First-principles data

formula & space group & system & functional & result \\
\hline
Pd2AuCu3 & P4/mmm & (110) surface, 6.4 Å film & r2SCAN & density of states within about 0.2 eV of the Fermi energy 0.325 states/eV per atom \\
Pt2Cu & - & (0001) surface slab, approximately 13 Å thick & HSE06 & WF 5.8 eV \\